Calculated properties

hydroxylated monoclinic HfO2(-111) surface (2.3 terminal OH/nm², 2.3 bridging OH/nm²), surface O atom (bonded to 3 Hf, and to Si of the adsorbate; 1.0 Å below the adsorbate-free surface's top heavy atom) beside reacted SiBr4 (split into Br3Si (on Hf and O) and Br (on Hf)), θ = 0.76 nm⁻² by r2SCAN+rVV10 (remark: other products may be lower) => smallest bond length d(O–Hf) 2.31 angstrom, max. O-Hf bond distance 2.40 angstrom, surface–adsorbate O–Si bond length 1.75 angstrom